Computed values

Ag_Si in 3C-silicon carbide (most stable configuration of each charge state) was studied in HSE06 (remark: the spin is unsure; not checked against measurements), where its lowest principal value of the elastic dipole tensor for q = -1, E_F = E_VBM (positive = expansive) equals 10.6 eV, its middle of the three eigenvalues of the elastic dipole P, charge state q = -1, Fermi level pinned at the VBM, P > 0 for expansion equals 10.6 eV and its maximum eigenvalue of the elastic dipole tensor P_ij for q = -1 and E_F = E_VBM (positive = expansive) equals 18.4 eV.
Be_i-Mn_Ga in gallium nitride (most stable configuration of each charge state) was studied in HSE06 (remark: not checked against measurements), where its lowest principal value of the elastic dipole tensor for q = +1, E_F = E_VBM (positive = expansive) equals 8.1 eV, its middle of the three eigenvalues of the elastic dipole P, charge state q = +1, Fermi level pinned at the VBM, P > 0 for expansion equals 10.6 eV and its maximum eigenvalue of the elastic dipole tensor P_ij for q = +1 and E_F = E_VBM (positive = expansive) equals 14.2 eV.